Calculated properties

## Cu₂LaBaGe₂ (P-3m1, No. 164)
DFT-r2SCAN results
number of 5p electrons per barium atom in filled states: 6.0
normalized first moment of the occupied Ba 5p projected density of states about E_F: -13.47 eV
number of 5d electrons per lanthanum atom in filled states: 2.0
normalized first moment of the occupied La 5d projected density of states about E_F: -2.28 eV
number of 4f electrons per lanthanum atom in filled states: 0.2
normalized first moment of the occupied La 4f projected density of states about E_F: -1.30 eV

## C₁₃H₂₁ClO₄ (P-1, No. 2)
r2SCAN+rVV10 results
number of 2p electrons per carbon atom in filled states: 2.8
C 2p-band center vs. VBM (occupied states): -4.59 eV
number of 1s electrons per hydrogen atom in filled states: 0.7
H 1s-band center vs. VBM (occupied states): -4.74 eV
number of 2p electrons per oxygen atom in filled states: 4.6
O 2p-band center vs. VBM (occupied states): -3.60 eV

## Sr2AgMoO6 (P21/c)
DFT-r2SCAN results
separation of the two highest valence bands in the VBM spin channel: 0.00 eV

## Ag₅Rh₂La₄ (P2/m, No. 10)
DFT-r2SCAN results
cell volume per atom: 24.5 Å³ per atom

## AgLiSe (Fddd, No. 70)
DFT-r2SCAN results
electron m* (∥ b): 0.20 m_0
effective electron mass in the c direction: 0.30 m_0
electron effective mass along a: 0.55 m_0

## double perovskite MnCoY₂O₆
GW (G0W0 from r2SCAN) results
theoretical direct band gap: 2.30 eV
theoretical E_g^SOC: 1.95 eV
VBM splitting between the two spin channels: 0.63 eV
magnitude of the conduction-band-edge exchange splitting: 0.20 eV
VBM quasiparticle weight Z: 0.63
QP weight at the CBM: 0.69

## CsAgSeBr6 (P312)
r2SCAN+rVV10 shifted to the HSE06 gap results
RI at 589 nm (polarization ⊥ c): 2.40
n_c(589 nm): 2.24

## UNa₇Se₆ (R3, No. 146)
r2SCAN+rVV10 results
cell volume per atom: 26.8 Å³ per atom

## NH₄CdBr₃ (Pnma, No. 62)
r2SCAN+rVV10 results
theoretical bandgap: 3.43 eV

## BiMg2MnO6 (R3)
r2SCAN+U results
B/G: 1.89
longitudinal acoustic velocity: 6.51 km s⁻¹
transverse acoustic velocity: 3.63 km s⁻¹
average sound velocity: 4.04 km s⁻¹
Debye temperature: 540 K
theoretical minimum κ_L: 1.5 W/mK

## Ce₂CsCl₆ (P-31m, No. 162)
r2SCAN+U results
magnetization: 0.096 T

## UKRb₂Te₄ (P2/m, No. 10)
DFT-HSE06 results
theoretical direct band gap: 1.02 eV